Computed values

| Crystal | Symmetry | System | Functional | Remark | Result |
|---|---|---|---|---|---|
| intermetallic Hf5Mn4Co | P4/mmm, #123 | - | PBEsol | - | heat of formation -0.2 eV/atom |
| Sr2OTe | P4/nmm | at 8 GPa | PBEsol | - | volume 23 Å3/atom |
| ZrNb2WC4 (zirconium niobium tungsten carbide) | C2/m, #12 | - | SOGGA11 | - | heat of formation -0.8 eV/atom |
| strontium aluminum tantalate (Sr2AlTaO6) | P4/mmm, #123 | started as P4/mmm (form 2) | HSE06 | - | volume 12 Å3/atom |
| MgCd2Hg2Te5 (magnesium cadmium mercury telluride) | C2/m, #12 | at 4 GPa | PBEsol | - | volume 25 Å3/atom |
| AsLa4SnTe2 | P2/m, #10 | - | MACE-MPA-0 (machine-learned potential) | without LO-TO splitting | highest phonon wavenumber at q = 0 (without LO–TO splitting) 139 1/cm |
| C4H4Cl2 | P-1, #2 | at 4.5 GPa | TASK | doubtful | hole eff. mass (directional harmonic avg.) 2.204 m_0 |
| TaNTe | P4/nmm | - | LDA | - | density of electronic states g(E) within roughly 0.2 eV on either side of the Fermi level 0.516 states/eV per atom |
| intermetallic NiCu2Sn4 | R-3m, #166 | -4.5% biaxial strain in the (0001) plane | MACE-MPA-0 (machine-learned potential) | - | volume 20 Å3/atom |
| Nb4Ga2BC | P-31m | - | MS0 | - | density of electronic states g(E) within roughly 0.4 eV on either side of the Fermi level 0.358 states/eV per atom |
| Cu2GeMnS4 | I-42m, #121 | - | PET-OMat-S (machine-learned potential) | - | volume 19 Å3/atom |
| LaNbO6Si | P-31c, #163 | - | r²SCAN | - | modulus of rigidity (Hill average) 63.86 GPa; E_Hill 169.7 GPa; elastic constant C11 313.7 GPa; elastic constant C12 152.2 GPa; elastic constant C13 102.4 GPa |
| V5Te2 (vanadium telluride) | I4/mmm, #139 | on the lattice of Ta5Te2 | PBEsol+DMFT | - | largest local d moment surviving at long times in the paramagnet 0.733 μ_B; largest equal-time local magnetic moment of any d shell 2.088 μ_B; quasi-particle mass in units of the bare band mass 1.586 |
| Ag5Pd3 | P2/m | - | r²SCAN | - | mean distance between the Pd site and its first-shell neighbors 2.823 Å |
| Bi2Cu2O4SSeTi | Cmcm, #63 | - | MACE-MPA-0 (machine-learned potential) | without LO-TO splitting | highest phonon wavenumber at q = 0 (without LO–TO splitting) 610 1/cm |
| intermetallic Hf4Ru3Zn | P4/mmm, #123 | on the lattice of Hf4Fe3Zn | PBEsol | - | elastic constant C33 347.6 GPa; elastic constant C44 109.8 GPa; Poisson's ratio (Voigt–Reuss–Hill average) 0.307; polycrystalline P-wave velocity 5.245 km/s; speed of sound (shear waves, polycrystal) 2.766 km/s; θD from the mean sound velocity 369.3 K |
| MgIn2HfO6 | R-3 | - | PBEsol | doubtful: the cells may differ in a second way, such as a distortion that only some of them made, so their differences needn't come from the stated change | elastic constant C44 70.57 GPa |
| intermetallic TiNi2 | Fd-3m, #227 | - | MACE-MPA-0 (machine-learned potential) | - | lowest zone-center optical phonon frequency (negative if imaginary) 49.53 1/cm |
| LuSb2O4Cl | P4/mmm | - | r²SCAN | - | effective mass of electrons 0.28 m_0 |
| intermetallic Co5Ni3Pt2 | Amm2, #38 | - | optPBE-vdW | - | density of electronic states g(E) within roughly 0.2 eV on either side of the Fermi level 1.034 states/eV per atom; DOS spin polarization near EF -70.13 %; max. atomic spin moment ms 1.754 μ_B |
| TaRuGe (tantalum ruthenium germanide) | P-6m2, #187 | - | PBEsol | - | lowest zone-center optical phonon frequency (negative if imaginary) 116.7 1/cm |
| intermetallic WTaMoNi5 | Cm, #8 | - | HSE06 | - | volume 13 Å3/atom |
| SrPbSSe | R3m | - | PBEsol | - | static dielectric constant 26 |
| bismuth selenide iodide (BiSeI) | P2_1/m, #11 | +1% biaxial strain in the (100) plane | r²SCAN+D3(BJ) | - | effective mass of electrons 0.26 m_0 |